Calculated properties

At the rev-vdW-DF2 level, Ga2PSe in P-3m1 shows a ρ of 4.50 g cm⁻³ and an energy above the convex hull of competing phases of 27 meV atom⁻¹. At the r2SCAN+rVV10 level, Ga2Nb3Br9 in C2/m shows a magnetic moment per atom of 0.00 μ_B/atom. At the r2SCAN+rVV10 level, Cs3BiO4 in Pmmn shows a ρ of 5.45 g cm⁻³, an energy above the convex hull of competing phases of 26 meV atom⁻¹ and an E_coh of 3.47 eV/atom. At the G0W0 with spin-orbit coupling level, KPdIO6 in P312 shows a calculated bandgap energy of 3.62 eV. According to r2SCAN+U, Mg3MoO6 in R-3 has a B0 of 146 GPa. According to HSE06, of the electrons alone, at long wavelengths, Bi(HF2)3 in Pm-3 has an optical birefringence of 0.000 and an index of refraction of 1.660. According to r2SCAN+D4, BN9 in R3 has a heat of formation of 0.41 eV/atom. According to PBEsol, CsRbS in P4/nmm has a pressure derivative of the average refractive index (dn/dP) of 25.11 10⁻³ per GPa, a max. stress optical coefficient (SOC) of 15.62 per TPa, a highest AO figure of merit for longitudinal acoustic waves of 16.91 10⁻¹⁵ s³/kg and a highest value of the Brillouin figure n⁷p²/(ρv) of 166.7 10⁻⁹ m² s/kg. According to r²SCAN, Sc3B2NS in R3m has an energy above the convex hull of competing phases of 57 meV atom⁻¹ and a total DOS at the Fermi energy of 0.22 per eV per atom. At the r²SCAN level, Ba2SrWO6 in Fm-3m shows a mean atomic volume of 16.0 A^3/atom. According to r2SCAN+rVV10, LiCa2ScSe4 in Cmmm has a heat of formation of -2.04 eV/atom. According to r2SCAN+rVV10, Pb5Bi2O4F8 in I4/mmm has a ρ of 8.64 g cm⁻³, an energy above the convex hull of competing phases of 25 meV atom⁻¹ and an E_coh of 4.16 eV/atom. At the PBEsol level, NaPtSb in F-43m (wavelength: 633, thickness: 10) shows a mean absorption cross section per unit volume of a small sphere in water at wavelengths from 400 to 700 nm of 42.0 μm² per μm³, a mean absorption cross section per unit volume of a small sphere in water at wavelengths from 700 to 1350 nm of 3.4 μm² per μm³ and a mean imaginary relative permittivity ε″ due to interband transitions in the 800–2500 nm range of 21.7. At the r2SCAN+rVV10 level, Zr2Pb2AsS2 in P-3m1 shows a ρ of 6.98 g cm⁻³, an energy above the convex hull of competing phases of 90 meV atom⁻¹, an E_coh of 5.00 eV/atom and a total DOS at the Fermi energy of 0.42 per eV per atom. According to PBEsol, SbSe2 in P-3m1 has a calculated bandgap energy of 0.00 eV. At the r²SCAN level, KCaPd2H4 in P4/mmm shows a magnetic moment per atom of 0.00 μ_B/atom. According to r2SCAN+rVV10, ScB in P63/mmc has a magnetic moment per atom of 0.00 μ_B/atom. At the rev-vdW-DF2 level, PbTeI6 in P312 shows a heat of formation of -0.28 eV/atom. According to r²SCAN, Li2MnP2 in P-3m1 has a transport spin polarisation Pt of 79 %, a smallest principal value of the plasma frequency tensor of 2.00 eV, a maximum plasma frequency over all directions of 2.53 eV, an electron mean free path–resistivity product λρ_0 of 45.5 10⁻¹⁶ Ω m², a ρ0λ along the optimal transport axis of 35.7 10⁻¹⁶ Ω m² and a product of bulk resistivity and mean free path along the least favourable axis of 52.8 10⁻¹⁶ Ω m². According to r2SCAN, from the optical spectrum, LiAuSn in P63/mmc has a plasma frequency of the conduction electrons of 6.52 eV. At the r²SCAN level, DyCuOTe in P4/nmm shows a mean atomic volume of 18.5 A^3/atom. Measurements on OsAsS (P21/c) find an optical gap of 1.3 eV (298 K, approximate value, diffuse reflectance). At the PBEsol level, osarsite (OsAsS) in P21/c shows a calculated bandgap energy of 1.21 eV. At the r²SCAN level, SnB2O3F2 in P31m shows a heat of formation of -2.52 eV/atom. In experiments on ZnGeAs2 (I-42d), the band gap is 1.15 eV (chalcopyrite, at Γ). At the r²SCAN level, chalcopyrite ZnGeAs2 shows a calculated smallest direct gap of 0.60 eV.